With HSE06 ΔSCF on r2SCAN geometries, we obtain for a Ga atom (neighbours O at 1.85, 1.87, 1.88 and 2.24 Å; H at 1.71 Å; nearest metal In at 3.02 Å; 1.71 Å from the defect) at an O vacancy holding two H (charge 0; as two H on metals; the missing O was bonded to 1 In and 2 Ga; nearest metals Ga at 2.1 Å, In at 2.1 Å, Ga at 2.4 Å, Ga at 3.2 Å and In at 3.7 Å) in amorphous multicomponent oxide with In, Ga and Zn cations in a mole ratio of 3:2:1 (remark: not checked against measurements; a learned potential made the glass) a core-level Ga 2p binding-energy shift (relative to its element's mean in the defect-free film) of -0.02 eV.

With LAK on r2SCAN geometries, we obtain for an O atom (bonded to 2 In and 1 Ga; 2.58 Å from the defect) at an O vacancy holding two H (charge 0; as two H on metals; the missing O was bonded to 1 In, 2 Ga and 1 Zn; nearest metals Ga at 2.0 Å, Ga at 2.2 Å, In at 2.3 Å, Zn at 2.8 Å and Ga at 3.4 Å) in amorphous multicomponent oxide with In, Ga and Zn cations in a mole ratio of 2:3:1 (remark: such values missed their lab check; a learned potential made the glass) a quadrupole coupling C_Q of ¹⁷O of 4.44 MHz.

With DFT (r2SCAN), we obtain for the Al(Si)-P(Si) associate in zircon-type hafnium orthosilicate (charge 0, atom: Al with 4 O at 1.72 to 1.73 Å, part of the defect) a Bader charge of Al (ground state) of 2.46 e.

Calculations on the Nb(Zr)-Sc(Zr) associate in m-zirconium dioxide (charge -1, spin 1/2, about C1 symmetry, nucleus: O with 1 Nb at 1.96 Å, 1 Sc at 2.11 Å and 1 Zr at 2.12 Å, 1.96 Å from the atom with the most spin) with DD-PBE0 on HSE06 geometries yield an isotropic ¹⁷O hyperfine coupling a of 3.87 MHz, an axial ¹⁷O hyperfine coupling b (A∥ = a + 2b) of -4.59 MHz, a quadrupole coupling eQVzz/h of ¹⁷O of 1.67 MHz and a net spin on the atom (in its Voronoi cell) of 0.027 electrons.

With LAK on r2SCAN geometries, we obtain for AlP (F-43m) with Te replacing 1.56% of the P atoms (3.8×10²⁰ cm⁻³) (neutral dopants in a periodic supercell, undoped r2SCAN lattice parameters, without SOC) (remark: not checked against measurements) a number of free electrons per dopant of 1.

With r2SCAN ΔSCF, we obtain for a Zn atom (neighbours O at 1.94, 1.95 and 2.15 Å; H at 1.62 Å; nearest metal Zn at 2.78 Å; 1.62 Å from the defect) at an O vacancy with one H 2.2 Å away (charge -1; as H on metal; the missing O was bonded to 2 Ga and 2 Zn; the metals nearest to the vacant site are Ga at 1.4 Å, Ga at 1.6 Å, Zn at 2.1 Å, Zn at 2.6 Å and Zn at 2.7 Å) in amorphous Ga-Zn oxide (Ga:Zn = 1:1) (remark: not checked against measurements; a learned potential made the glass; metals trap two of the electrons; without the cell's charged background, about 0.2 eV higher per unit of positive charge) a core-level Zn 2p binding-energy shift (relative to its element's mean in the defect-free film) of -0.17 eV.

With optB88-vdW//rev-vdW-DF2, we obtain for the reaction Al(dmap)(CH3)* → Al(dmap)* + CH3* on Al-terminated NiAl(100) (dmap: 1-dimethylamino-2-propoxide) (remark: this method puts whole depositions too far uphill) a reaction energy (each species adsorbed separately) of -0.36 eV.

With LAK ΔSCF on r2SCAN geometries, we obtain for an O atom (neighbours Zn at 2.00 Å (which has 4 O), Zn at 2.01 Å (4 O), In at 2.14 Å (6 O), In at 2.34 Å (6 O)) in amorphous multicomponent oxide with In, Ga and Zn cations in a mole ratio of 5:1:6 (pristine, quenched model 6) (remark: not checked against measurements; a learned potential made the glass) a core-level O 1s binding-energy shift (relative to its element's mean in the defect-free film) of -0.02 eV.

With DFT (PBEsol), we obtain for an isolated Pt adatom at the B-type step (triangular microfacet) on Ag(111) (remark: the same calculation in r2SCAN+rVV10 missed its lab check on barriers; the adatom is metastable, as it's lower once it enters or rearranges the surface) a hopping barrier on the upper terrace of 0.042 eV, a hopping barrier along the step's foot of 0.568 eV, a barrier for descending the step by a hop, from its upper edge of 0.862 eV, a Ehrlich-Schwoebel barrier by a hop (descent saddle less terrace saddle) of 0.742 eV, a barrier for descending the step by exchange, from its upper edge of 0.005 eV and a Ehrlich-Schwoebel barrier by exchange (descent saddle less terrace saddle) of -0.114 eV.

Calculations on a surface Ti atom (bonded to 5 N, and to C of the adsorbate; 0.1 Å above the adsorbate-free surface's top heavy atom) beside intact adsorbed CH3 on pristine TiN (100) facet (adsorbed at a surface density of 0.86 × 10¹⁴ per cm²) with RPBE ΔSCF on r2SCAN+rVV10 geometries (remark: its lab check passed, but had no case like this; its calibration, in a metal, may not carry over) yield a core-level Ti 2p3/2 binding energy (from the Fermi level, calibrated to one measured line) of 455.06 eV.

Calculations on grain boundary diffusion of Cl along the Σ5 (210)[001] symmetric tilt grain boundary in fcc Rh with DFT (r2SCAN) (remark: this method missed its lab check) yield an energy of the substitutional Cl above the most stable state of Cl there of 0.00 eV, an energy of the pair of substitutional Cl and a vacancy on Rh sites above the most stable state of Cl there of 0.30 eV and an energy of the Cl interstitial or interstitialcy above the most stable state of Cl there of 0.58 eV.

Calculations on an O atom (in CO; bonded to C) of the adsorbed product of the step Ni(CO)4 → Ni(CO)3* + CO* on adsorbate-free Pt(111) (adsorbed at a surface density of 0.94 × 10¹⁴ per cm²) with PBEsol ΔSCF on r2SCAN+rVV10 geometries (remark: not checked against measurements; the program warned about the relaxation's electronic state; the product may have lower forms) yield a core-level O 1s binding-energy shift (relative to O bonded to C in gaseous Ni(CO)4, after adding the adsorbate-free surface's work function) of -4.00 eV.

With hybrid DFT (HSE06), we obtain for Sc(Si) in sinoite (disilicon dinitride oxide) (net magnetization 1 μB (q = 0), 0 μB (q = -1)) a transition level above valence band (0/-1) of 0.83 eV and a transition level below conduction band (0/-1) of 5.76 eV.

With HISS + transition-state theory with r2SCAN prefactors, we obtain for V_O in amorphous In-Ga-Zn-O (In:Ga:Zn = 3:1:1 at. ratio) (simulation cell of 168 atoms, sample ID 6) (remark: a learned potential made the glass; not checked against measurements) a log10 of the defect's diffusivity in cm²/s (at 100 °C, Fermi level at the conduction band minimum, with trapping at charge 0) of -26.2 and a log10 of the defect's diffusivity in cm²/s (at 200 °C, Fermi level at the conduction band minimum, with trapping at charge 0) of -20.6.

With r2SCAN + transition-state theory with a kT/h prefactor, we obtain for a Si dangling bond (backed by two O and one Si) near the interface of SiO2 on Si(111) (1.4 Å into the amorphous SiO2 from interface 1, total charge 0, reaction: Si• + H2O → Si-OH + H) (remark: one path at one site in one model; the bonds that change differ from those named; the released atom ends up bonded, not free; an end point may not be fully relaxed; only one step of a longer route, starting from an intermediate; not checked against measurements) a log10 of the zero-point-corrected reverse rate per second (at 125 °C) of 5.9 and a log10 of the zero-point-corrected reverse rate per second (at 400 °C) of 9.0.

Calculations on an In atom (neighbours O at 2.09, 2.12, 2.18 and 2.21 Å; H at 1.81 Å; nearest metal Ga at 3.20 Å; 1.81 Å from the defect) at an O vacancy holding two H (charge 0; as two H on metals; the missing O was bonded to 2 In and 2 Ga; nearest metals In at 1.9 Å, Ga at 2.1 Å, In at 2.1 Å, Ga at 2.9 Å and Ga at 3.4 Å) in amorphous In-Ga oxide (In:Ga = 2:1) with LAK ΔSCF on r2SCAN geometries (remark: not checked against measurements; a learned potential made the glass; includes a lasting rearrangement of the glass) yield a core-level In 3d binding-energy shift (relative to its element's mean in the defect-free film) of 0.03 eV.

Calculations on a 3-atom Bi cluster on bare rutile TiO2(110) (unreacted with the surface) with DFT (PBEsol) (remark: the same calculation in r2SCAN+rVV10 missed its lab check; depends on the slab's thickness) yield an energy of the heaped or upright form less the flat-lying form of 1.09 eV.

With PBEsol ΔSCF on r2SCAN+rVV10 geometries, we obtain for an O atom (in a molecule with no bond to the surface; bonded to H and C; accepting an H bond from N, donating an H bond to N) of intact adsorbed EtCOOH on β-Si₃N₄(0001) termination carrying 6.0 NH₂ + 6.0 NH per nm² (adsorbed at a surface density of 0.67 × 10¹⁴ per cm²) (remark: its lab check passed, but had no case like this) a core-level O 1s binding energy (from the vacuum level of the adsorbate-free surface, calibrated to one measured line) of 536.68 eV.

With r2SCAN+rVV10, we obtain for Ca-doped tetragonal (P42/nmc) Hf₀.₂₅Zr₀.₇₅O₂ with Ca on 6.25% of cation sites and compensating vacancies on 3.12% of O sites (zero external stress, random alloy modelled by one Zr₂₃Hf₇Ca₂O₆₂ SQS) (remark: this method missed its lab check; the tetragonal cell is distorted, and is tetragonal only on average) an energy relative to the polar Pca21 phase of -25.8 meV per formula unit.

With B3LYP-D4/C-PCM with no outer waters, we obtain for aqueous-phase [Y(H₃SiO₄)(OH)(H₂O)₆]+ (square antiprismatic, singlet, ligand bound by 1 O, protonated at O ×3; ligand, in any protonation state: silicate) a bond length from Y to the ligand's O of 2.222 Å, a bond length from Y to hydroxide of 2.236 Å, a shortest bond length from Y to water of 2.456 Å and a longest bond length from Y to water of 2.497 Å.

Calculations on Ba(C) in diamond (carbon) (defect charge of -2) with HSE06 (partly with r2SCAN force constants) + T-matrix (remark: not checked against measurements; from a small supercell, whose images affect the defect strongly) yield a lowest resonant phonon-scattering frequency (sharp or broad, from the scattering phase shifts) of 4.8 THz.

With DFT (r2SCAN), we obtain for an O atom (bonded to 4 In at 2.10 to 2.33 Å) (the lower in coupling of 2 such) in In₂O₃ in the amorphous state (pristine, quenched model 5) (remark: such values missed their lab check; a learned potential made the glass) a quadrupole coupling C_Q of ¹⁷O of -3.40 MHz and a field-gradient asymmetry η of 0.59.

With RPBE ΔSCF on r2SCAN+rVV10 geometries, we obtain for a surface W atom (bonded to H, O and 10 W, and to Si of the adsorbate; 1.1 Å below the adsorbate-free surface's top heavy atom) beside the adsorbed product of the step SiH3(NiPr2) → SiH3* + NiPr2* on W(110), with half a layer of O in threefold hollows (2×1) (coverage 0.88 per nm²) (remark: its lab check passed, but had no case like this; the product may have lower forms) a core-level W 4f7/2 binding energy (from the Fermi level, calibrated to one measured line) of 31.49 eV and a core-level W 4f7/2 binding-energy shift (relative to the substrate's own line) of 0.10 eV.

With G0W0@ωB97X-D3(BJ)//ωB97X-D3(BJ), we obtain for gaseous Hf(NH2)(NMe2)2 (name: amidobis(dimethylamido)hafnium) (remark: not checked against measurements) a binding energy of occupied level 13 (counted from the highest, with levels of like energy grouped) of 15.4 eV, a binding energy of occupied level 14 (counted from the highest, with levels of like energy grouped) of 15.8 eV, a binding energy of occupied level 15 (counted from the highest, with levels of like energy grouped) of 15.9 eV, a binding energy of occupied level 16 (counted from the highest, with levels of like energy grouped) of 19.8 eV, a binding energy of occupied level 17 (counted from the highest, with levels of like energy grouped) of 22.8 eV and a binding energy of occupied level 18 (counted from the highest, with levels of like energy grouped) of 25.3 eV.